DFT results

formula & system & theory & remark & mean O-Ir ICOHP (added O bonded to 3 Ir, in an fcc hollow) [eV] & mean O-Ir bond order ICOBI (added O bonded to 3 Ir, in an fcc hollow) \\
\hline
O/Ir(111) with 7.9 O atoms nm⁻² adsorbed on the originally clean surface & periodic surface cell, 0.76 nm² in area & r2SCAN+rVV10 & from a provisional projection & -3.37 & 0.44 \\